{"formula": "a vacancy of O at the 180° domain wall on (010) in polar orthorhombic (Pca21) HfO2", "case": "with the tetragonal pattern reversed and the polar layers in register, which is locally Pbca, at -2% biaxial strain across the polar axis, charge +2, defect at (0.25, 0.75, 0.25) of the non-polar parent's cell, 3-fold O site, one defect per 52 Å² of wall", "xc": "r2SCAN on r2SCAN+rVV10 geometries", "remark": "not checked against measurements; uncorrected for its images' field, which can attract the wall", "defect-to-DW binding energy (positive means attraction) [eV]": -0.004, "abs(ΔE) between the two domains [eV]": 0.000}
{"formula": "Ta substituting for Hf at the 180° domain wall on (100) in ferroelectric orthorhombic (Pca2_1) HfO2", "case": "tetragonal pattern reversed, polar layers in register, charge +1, defect at (0, 0, 0) in the non-polar parent cell, one defect per 51 Å² of wall", "xc": "HSE06 on r2SCAN+rVV10 geometries", "remark": "not checked against measurements; uncorrected for its images' field, which can attract the wall", "defect-to-DW binding energy (positive means attraction) [eV]": 0.079, "abs(ΔE) between the two domains [eV]": 0.003}
{"formula": "Lu_Al at the 180° domain wall parallel to (10-10) in hexagonal wurtzite AlN", "case": "IDB* zigzag wall, q = 0, 185 Å² of wall per defect", "xc": "r2SCAN+rVV10", "remark": "not checked against measurements", "defect-to-DW binding energy (positive means attraction) [eV]": 0.046, "abs(ΔE) between the two domains [eV]": 0.000}
{"formula": "Er_Al at the 180° domain wall parallel to (11-20) in hexagonal wurtzite AlN", "case": "armchair inversion domain boundary, charge state 0, one defect per 107 Å² of wall area", "xc": "PBEsol on r2SCAN+rVV10 geometries", "remark": "not checked against measurements", "defect-to-DW binding energy (positive means attraction) [eV]": 0.024, "abs(ΔE) between the two domains [eV]": 0.000}
{"formula": "P_N at the 180° domain wall parallel to (21-30) in hexagonal wurtzite GaN", "case": "IDB* wall with one kink per 2.5 unit cells, moving by kink propagation, q = 0, wall area per defect 87 Å²", "xc": "HSE06 on r2SCAN+rVV10 geometries", "remark": "not checked against measurements", "defect-to-DW binding energy (positive means attraction) [eV]": 0.034, "abs(ΔE) between the two domains [eV]": 0.000}
{"formula": "vacancy of O at the head-to-tail 90° domain wall on (011) in polar orthorhombic (Pca21) Hf0.5Zr0.5O2", "case": "a twin that exchanges b and c, by the operation (a,c,b), cations ordered in planes that alternate along a, charge 0, defect at (0.25, 0.75, 0.75) of the non-polar parent's cell, 3-fold O site, one defect per 75 Å² of wall", "xc": "PBEsol on r2SCAN+rVV10 geometries", "remark": "not checked against measurements; the wall slides freely from some places", "defect-to-DW binding energy (positive means attraction) [eV]": 0.251}
{"formula": "Si substituting for Hf at the 180° domain wall on (010) in ferroelectric orthorhombic (Pca2_1) Hf0.5Zr0.5O2", "case": "with the tetragonal pattern reversed and the polar layers in register, which is locally Pbca, cations ordered in planes that alternate along c, at +1% biaxial strain across the polar axis, charge 0, defect at (0, 0, 0) of the non-polar parent's cell, one defect per 53 Å² of wall", "xc": "r2SCAN on r2SCAN+rVV10 geometries", "remark": "not checked against measurements", "defect-to-DW binding energy (positive means attraction) [eV]": -0.035, "abs(ΔE) between the two domains [eV]": 0.001}
{"formula": "Fe in place of Ga at the 180° domain wall on (21-30) in wurtzite GaN", "case": "an IDB* with a kink every 2½ cells, whose step moves those kinks, charge 0, one defect per 87 Å² of wall", "xc": "HSE06 on r2SCAN+rVV10 geometries", "remark": "not checked against measurements", "defect-to-DW binding energy (positive means attraction) [eV]": 0.073, "abs(ΔE) between the two domains [eV]": 0.000}
{"formula": "substitutional Fe on the Ti site at the 180° domain wall lying in the (110) plane of tetragonal PbTiO3", "case": "epitaxially strained to SrTiO3 (a and b fixed), charge state q = -1, defect at fractional coordinates (0.5, 0.5, 0.5) of the non-polar parent cell, one defect per 91 Å² of wall", "xc": "PBEsol on r2SCAN+rVV10 geometries", "remark": "not checked against measurements; uncorrected for its images' field, which can attract the wall", "defect-to-DW binding energy (positive means attraction) [eV]": 0.017, "abs(ΔE) between the two domains [eV]": 0.000}